## (112̄0)-oriented AlGaNP surface in #156, film thickness 7.0 Å
DFT (LDA) results
EA: 4.19 eV

## CoP, (001) film, about 11 Å thick
DFT-PBE results
density of states within about 0.2 eV of the Fermi energy: 0.407 states/eV per atom

## AlTh₂, (101) thin film, ~11 Å thick, outermost Th replaced by La
DFT-PBEsol results
density of states within about 0.2 eV of the Fermi energy: 1.245 states/eV per atom

## (112̄0)-oriented Ag₂BaS₂ surface in #164, film thickness 8.8 Å
PET-OMat-S+D3(BJ) (machine-learned potential) results
specific surface energy: 0.64 J/m2

## Ru₂NbTi in #123
PET-OMat-S (machine-learned potential) results
c44: 83.64 GPa

## SiGe7 in P3m1, Al substituting for Ge (site 5 of 7), 1 in 28
DFT-r2SCAN results
remark: doubtful: it includes the strain energy of another functional's geometry
substitutional energy: 0.25 eV

## Nb₃W in #47, biaxially strained by -0.8% in the (100) plane ({110} in cubic notation)
DFT-r2SCAN results
density of states within about 0.4 eV of the Fermi energy: 0.974 states/eV per atom

## (001)-oriented TaSi₂ surface in #70, film thickness 10.8 Å
DFT-PBEsol results
specific surface energy: 2.46 J/m2

## ZnLiPTe₃Se in #1
rev-vdW-DF2 results
remark: doubtful: the cells may differ in a second way, such as a distortion that only some of them made, so their differences needn't come from the stated change
effective mass of electrons: 0.74 m_0

## CoFeAs₂ in #31
MACE-MPA-0 (machine-learned potential) results
lowest Γ-point phonon frequency excluding acoustic modes (imaginary reported as negative): 123.0 cm-1

## (001)-oriented C49 HfGe₂ surface, film thickness 7.5 Å
DFT-PBEsol results
specific surface energy: 1.36 J/m2

## (010)-oriented TaAlO₄ surface in #60, film thickness 16.9 Å
DFT-PBEsol results
EA: 3.87 eV

## KSbSe₂ in #13
HSE06@PBE results
theoretical band gap: 1.80 eV

## AgSn2 in Fm-3m, neutral Ag vacancy, 24-atom cell, Ag-rich
DFT-PBEsol results
remark: doubtful: it includes the strain energy of another functional's geometry
E_form: 0.67 eV

## GaAl₃CdMgO₈ in #160
DFT-PBEsol results
ρ: 4.784 g/cm³
avg. NN distance rNN: 1.949 Å
lattice constant a: 5.854 Å
c lattice constant: 14.57 Å
mean Ga–neighbor distance (6 nearest neighbors): 2.004 Å
mean Al–neighbor distance (6 nearest neighbors): 1.937 Å

## AlAuTe₂ in #160, Hg-on-Al substitution, 1 out of 7
DFT-PBEsol results
density of states within about 0.4 eV of the Fermi energy: 0.181 states/eV per atom